Calculated properties

formula, space group, system, theory, remark, result
Ta2N, P-31m, "Sc on Ta's site, rich limits set by the pure elements or spontaneous vacancies, ignoring other compounds", r²SCAN, not checked against measurements, "defect formation energy of dissolved Sc, Ta-rich chemical potentials, bulk Sc reference -0.90 eV; defect formation energy of dissolved Sc, N-rich chemical potentials, bulk Sc reference -2.44 eV"
amorphous Ta3N5, -, "one H2 molecule, at one cell's lowest site, centred 2.48 Å from the nearest atom of the undisturbed glass, closest contact H to N 2.41 Å", r2SCAN+rVV10, "not checked against measurements; a learned potential made the glass; for the intact gas, which may also react with the glass", "dissolution energy (referenced to the free gas, negative if favorable) 0.19 eV; solution-energy zero-point correction ΔE_ZPE 0.15 eV"
interstitially incorporated Pd in amorphous Ta50N32O18, -, "relaxed from the largest voids, mean over sites", r²SCAN, not checked against measurements; a learned potential made the glass; the glass settled further at some sites, solution energy relative to bulk Pd 0.92 eV
MoN, Pnma, "F trapped at a vacancy of Mo, F next to 2 Mo and 3 N, host N displaced off the lattice sites, including the vacancy's formation, F taken from F2 gas, removed Mo referred to the pure element", r²SCAN, "not checked against measurements; the defect's cell may have distorted, which slightly raises its energy", solution energy E_sol excluding zero-point energy 0.42 eV; solution energy E_sol including zero-point energy 0.47 eV
an extra Ru atom in amorphous SiBCN with 8% H, -, "charge -1, Fermi level at mid-gap, mean over cells' lowest sites", PBEsol on r2SCAN geometries, not checked against measurements; the glass is a bond-switching model; charge or spin leaves the guest in some cells; the guest binds to a flaw of the glass in some cells; the glass settled further in some cells, solution energy relative to bulk Ru 2.36 eV; dissolution energy with respect to a free Ru atom -5.40 eV
OsAl, Pm-3m, "La on Al's site, rich limits set by the pure elements or spontaneous vacancies, ignoring other compounds", RPBE on r2SCAN geometries, not checked against measurements, "defect formation energy of dissolved La, Os-rich chemical potentials, bulk La reference 3.12 eV; defect formation energy of dissolved La, Al-rich chemical potentials, bulk La reference 3.84 eV"
an extra Mo atom in amorphous Zr2Al2O7, -, "charge +6, Fermi level at mid-gap, mean over cells' lowest sites", PBEsol on r2SCAN geometries, not checked against measurements; a learned potential made the glass, solution energy relative to bulk Mo 2.94 eV; dissolution energy with respect to a free Mo atom -4.18 eV
dinickel silicide, Pnma, "Cd_Ni defect, the lowest of the inequivalent sites, rich limits set by the pure elements or spontaneous vacancies, ignoring other compounds", RPBE on r2SCAN geometries, not checked against measurements, "defect formation energy of dissolved Cd, Ni-rich chemical potentials, bulk Cd reference 2.58 eV; defect formation energy of dissolved Cd, Si-rich chemical potentials, bulk Cd reference 1.81 eV"
pentatitanium trisilicide, P63/mcm, Cr_i defect, PBEsol on r2SCAN geometries, not checked against measurements, solution energy of Cr relative to bulk Cr 2.36 eV
Ru2Al3, I4/mmm, "Ca on Ru's site, rich limits set by the pure elements or spontaneous vacancies, ignoring other compounds", RPBE on r2SCAN geometries, not checked against measurements, "defect formation energy of dissolved Ca, Ru-rich chemical potentials, bulk Ca reference 3.51 eV; defect formation energy of dissolved Ca, Al-rich chemical potentials, bulk Ca reference 1.83 eV"
zirconium disilicide, Cmcm, "Sb_Si defect, the lowest of the inequivalent sites, rich limits set by the pure elements or spontaneous vacancies, ignoring other compounds", RPBE on r2SCAN geometries, not checked against measurements, "defect formation energy of dissolved Sb, Zr-rich chemical potentials, bulk Sb reference 0.08 eV; defect formation energy of dissolved Sb, Si-rich chemical potentials, bulk Sb reference 0.91 eV"
trinickel silicide, Pm-3m, Ir_Si defect, PBEsol on r2SCAN geometries, not checked against measurements, "Ir impurity formation energy, referenced to bulk Ir and bulk Si 3.20 eV"
an extra Rh atom in amorphous Ge2As3Se5, -, "charge +2, Fermi level at mid-gap, mean over cells' lowest sites", HSE06 on r2SCAN geometries, not checked against measurements; a learned potential made the glass; the guest binds to a flaw of the glass in some cells; charge or spin leaves the guest in some cells; the glass settled further in some cells, dissolution energy with respect to a free Rh atom -4.03 eV
niobium nitride, P-6m2, "Au_Nb defect, rich limits set by the pure elements or spontaneous vacancies, ignoring other compounds", r²SCAN, not checked against measurements, "defect formation energy of dissolved Au, Nb-rich chemical potentials, bulk Au reference 5.69 eV; defect formation energy of dissolved Au, N-rich chemical potentials, bulk Au reference 3.03 eV"
molybdenum phosphide, P-6m2, "In_Mo defect, rich limits set by the pure elements or spontaneous vacancies, ignoring other compounds", optB86b-vdW on r2SCAN geometries, not checked against measurements, "defect formation energy of dissolved In, Mo-rich chemical potentials, bulk In reference 4.17 eV; defect formation energy of dissolved In, P-rich chemical potentials, bulk In reference 2.80 eV"
Al3Ni2, P-3m1, "F trapped at a vacancy of Al, the lowest of the inequivalent Al sites, F next to 2 Al, one Ni atom moved from its own site to a site of Al, including the vacancy's formation, F taken from HF with release of H2, removed Al referred to the pure element", r²SCAN, not checked against measurements, solution energy E_sol excluding zero-point energy 2.68 eV; solution energy E_sol including zero-point energy 2.62 eV